Computed values

r2SCAN gives Y2RhPt in Amm2 a bulk elastic modulus of 106 GPa.